orthorhombic HgMg$_{3}$Se$_{2}$Te$_{2}$ (Amm2) | AM05 (remark: doubtful: it includes the strain energy of another functional's geometry) | heat of formation -0.80 eV per atom
CrRh2Ge (I4/mmm) | DFT-PBEsol | heat of formation -0.37 eV per atom